DFT results

PBE+D3(BJ) run on trigonal Mo3 Re1 S4 Se4 in P3m1, no. 156 finished: formation enthalpy = -0.70 eV atom⁻¹
DFT-PBEsol run on In4P2BiSb in R3m finished: formation enthalpy = -0.03 eV atom⁻¹
MS2 run on LaRh3B2 in P6/mmm (remark: doubtful: it includes the strain energy of another functional's geometry) finished: formation enthalpy = -0.59 eV atom⁻¹
PET-OMAD-S (machine-learned potential) run on monoclinic C4 Si3 Ta1 in Cm, no. 8 finished: formation enthalpy = 0.32 eV atom⁻¹
DFT-PBE run on monoclinic As2 Co1 Mn1 Sb2 in Pm, no. 6 finished: formation enthalpy = -0.15 eV atom⁻¹
DFT (LDA) run on spinel ZnSc₂O₄ finished: formation enthalpy = -3.29 eV atom⁻¹
DFT (r2SCAN) run on monoclinic Mg5 O7 Zn2 in C2/m, no. 12 finished: formation enthalpy = -2.56 eV atom⁻¹
DFT-PBE run on rhombohedral Au3 Cu3 Sn2 in R3̄m, no. 166 finished: formation enthalpy = 0.06 eV atom⁻¹
MACE-MPA-0 (machine-learned potential) run on fluorite-type CoSi₂ finished: formation enthalpy = -0.49 eV atom⁻¹ [measured: formation enthalpy -24.6 kcal/mol (298 K)]
RPBE run on In4Al4N5P3 in Pm (remark: doubtful: it includes the strain energy of another functional's geometry) finished: formation enthalpy = -0.33 eV atom⁻¹
MACE-MPA-0 (machine-learned potential) run on L12 Ni3Pt in Pm-3m finished: formation enthalpy = -0.06 eV atom⁻¹
DFT (r2SCAN) run on cubic Al1 Ga1 Ni2 in Fm3̄m, no. 225 finished: formation enthalpy = -0.52 eV atom⁻¹
DFT-PBE run on tetragonal Cu1 Nd2 O4 in I4/mmm, no. 139 finished: formation enthalpy = -2.45 eV atom⁻¹
DFT (r2SCAN) run on trigonal Al3 In2 N6 Sc1 in P3m1, no. 156 finished: formation enthalpy = -1.05 eV atom⁻¹
DFT-PBE run on TiNbCo6 in P4/mmm (remark: doubtful: it includes the strain energy of another functional's geometry) finished: formation enthalpy = -0.15 eV atom⁻¹
DFT-PBE run on SrCu2Sb2 in P-4m2 finished: formation enthalpy = -0.08 eV atom⁻¹
DFT-PBEsol run on Hf4SnO10 in C2/m finished: formation enthalpy = -3.19 eV atom⁻¹
SCAN run on tetragonal Ge1 Si14 Sn1 in P4̄2m, no. 111 (remark: doubtful: it includes the strain energy of another functional's geometry) finished: formation enthalpy = 0.05 eV atom⁻¹
DFT (LDA) run on orthorhombic Mo1 Nb1 P4 Ta2 in Pmm2, no. 25 (remark: doubtful: it includes the strain energy of another functional's geometry) finished: formation enthalpy = -0.97 eV atom⁻¹
DFT (LDA) run on trigonal Ge2 Sc2 Te5 in P3̄m1, no. 164 (remark: doubtful: it includes the strain energy of another functional's geometry) finished: formation enthalpy = -0.70 eV atom⁻¹
PBE+D4 run on cubic Bi3 Lu4 P1 in Pm3̄m, no. 221 finished: formation enthalpy = -0.86 eV atom⁻¹
PET-OMAD-S (machine-learned potential) run on rhombohedral C3 Ta4 in R3m, no. 160 finished: formation enthalpy = -0.64 eV atom⁻¹
revPBE run on ScInN2 in P3m1 finished: formation enthalpy = -0.87 eV atom⁻¹
SevenNet-0 (machine-learned potential) run on In3AlO6 in Cm (remark: doubtful: it relaxed to a cell whose proportions differ from the given one's by over 8%) finished: formation enthalpy = -1.83 eV atom⁻¹
MACE-MPA-0 (machine-learned potential) run on MoSeTe in P-6m2, P-6m2 order with 7% unlike pairs (remark: doubtful: it includes the strain energy of another functional's geometry) finished: formation enthalpy = -0.45 eV atom⁻¹
DFT-PBEsol run on tetragonal Au3 Bi2 In3 N2 in P4mm, no. 99 finished: formation enthalpy = 0.46 eV atom⁻¹
DFT-PBE run on monoclinic Al1 As1 Ga1 P1 in Pm, no. 6 (remark: doubtful: it includes the strain energy of another functional's geometry) finished: formation enthalpy = -0.47 eV atom⁻¹
DFT-PBEsol run on orthorhombic Cr1 O12 Te1 W2 in Imm2, no. 44 finished: formation enthalpy = -1.63 eV atom⁻¹
DFT-PBE run on SrCoOS in Pmmm finished: formation enthalpy = -1.19 eV atom⁻¹
DFT-PBE run on tetragonal In1 Na1 O1 in P4/mmm, no. 123 finished: formation enthalpy = -0.91 eV atom⁻¹
DFT-PBE run on monoclinic As1 O8 Ta1 Y2 in Cm, no. 8 finished: formation enthalpy = -2.66 eV atom⁻¹
PET-OMAD-S (machine-learned potential) run on monoclinic Pd1 S6 Ta2 in C2/m, no. 12 (remark: doubtful: it includes the strain energy of another functional's geometry) finished: formation enthalpy = -0.91 eV atom⁻¹